According to r2SCAN+rVV10 shifted to the HSE06 gap, C16H13ClN2O3 (space group Cc) has a direct absorption edge (α = 1 μm⁻¹) of 3.34 eV, a theoretical onset–gap separation (E_onset − E_gap) of 0.14 eV, a direct absorption edge (α = 10 μm⁻¹) of 3.35 eV, an optical absorption coefficient for vertical transitions at a wavelength of 589 nm of 0.00 per μm and a η_max of an ideal 0.5 μm thick solar cell (direct transitions only) of 1.9 %.
According to r²SCAN, barium platinum germanide (BaPtGe2) (space group Cmcm) has a volume of 23.5 Å^3/atom.
At the r²SCAN level, calcium rhodium iridium silicide (CaRhIrSi2) (space group I-4m2) shows an interband imaginary permittivity ε″ at 3 eV of 10 and an interband imaginary permittivity ε″ at 5 eV of 5.9.
At the r²SCAN level, permingeatite (Cu3SbSe4) shows an interband imaginary permittivity ε″ at 0.5 eV of 30, an interband imaginary permittivity ε″ at 0.75 eV of 19, an interband imaginary permittivity ε″ at 1 eV of 9.0, an interband imaginary permittivity ε″ at 1.25 eV of 6.7, an interband imaginary permittivity ε″ at 1.5 eV of 5.2 and an interband imaginary permittivity ε″ at 2 eV of 7.1.
According to r²SCAN, Er5(BO3)2F9 (space group C2/c) has a volume of 11.0 Å^3/atom.
At the r²SCAN level, intermetallic Sc6MgIn5 (space group Immm) shows an electric field gradient Vzz at Mg of -0.06 ×10²¹ V/m², an EFG asymmetry parameter η at the Mg site of 0.51, a magnitude of e²qQ/h at the Mg site of 0.300 MHz and a frequency of the uppermost Mg NQR line of 0.086 MHz.
According to r2SCAN+U, magnesium iron oxide (Mg4FeO5) (space group P-1) has a volume of 9.5 Å^3/atom.
According to r²SCAN, intermetallic TaV2Al (space group P4/mmm) has an interband imaginary permittivity ε″ at 0.5 eV of 16, an interband imaginary permittivity ε″ at 0.75 eV of 26, an interband imaginary permittivity ε″ at 1 eV of 30, an interband imaginary permittivity ε″ at 1.25 eV of 29, an interband imaginary permittivity ε″ at 1.5 eV of 26 and an interband imaginary permittivity ε″ at 2 eV of 26.
According to r²SCAN, Ba2AgSn (space group P21/m) has a density of electronic states at εF of 0.66 per eV per atom.
At the r2SCAN+U shifted to the HSE06 gap level, CaNi(AsO4)(OH) (space group P212121) shows a refractive index extrapolated to infinite wavelength of 1.80, a high-frequency relative permittivity of 3.23, an index of refraction at 589 nm of 1.82, an optical birefringence (λ → ∞) of 0.027, a Δn(589 nm) of 0.029 and an Abbe value of 47. In the lab, CaNi(AsO4)(OH) (P212121) shows a refractive index of 1.77 (nickelaustinite, at 589 nm, least principal value, natural, contains some Cu, Zn, Fe, Mg, Co).
According to r2SCAN+rVV10, lanthanum gold selenide (La5AuSe4) (space group Immm) has an unscreened free-electron (Drude) plasma energy of 2.38 eV, a minimum unscreened plasma energy over polarizations of 1.77 eV, a first (lowest) plasmon energy of 11.47 eV, a −Re(ε)/Im(ε) at a wavelength of 633 nm of 0.47, a fraction of incident sunlight absorbed by an opaque specimen of 51 % and a light transmittance τv of a 10 nm layer of 70 %.
According to r²SCAN, Zr3Ta (space group Cmcm) has a Zr 4d contribution to N(EF) in states per eV per Zr atom of 0.70 and a Ta 5d contribution to N(EF) in states per eV per Ta atom of 0.75.
At the r²SCAN level, intermetallic SrRhPtAl5 (space group Imm2) shows a Rh 4d orbital occupancy per atom of 8.6, an EF-referenced center of mass of the occupied Rh 4d partial DOS of -3.02 eV, a Pt 5d orbital occupancy per atom of 9.1, an EF-referenced center of mass of the occupied Pt 5d partial DOS of -4.38 eV, an Al 3p orbital occupancy per atom of 2.2 and an EF-referenced center of mass of the occupied Al 3p partial DOS of -3.31 eV.
At the r²SCAN level, intermetallic Sc3Zr4Ti (space group Pmm2) shows a mean atoms-in-molecules (AIM) basin volume for Sc of 15.2 Å³, a mean atoms-in-molecules (AIM) basin volume for Zr of 27.9 Å³ and a mean atoms-in-molecules (AIM) basin volume for Ti of 24.9 Å³.
At the r²SCAN level, Hf2ZrNi2Pd2Sb4 (space group Pm) shows a shortest Ni–Sb bond length of 2.54 Å, a shortest Pd–Sb bond length of 2.62 Å, a shortest Hf–Ni bond length of 2.72 Å, a shortest Zr–Ni bond length of 2.74 Å and a shortest Hf–Sb bond length of 2.79 Å.
At the r²SCAN level, B1 AmN shows a 400–700 nm absorption cross section per volume of a sphere in water in the small-particle limit of 14 μm²/μm³ and a 700–1350 nm absorption cross section per volume of a sphere in water in the small-particle limit of 15 μm²/μm³.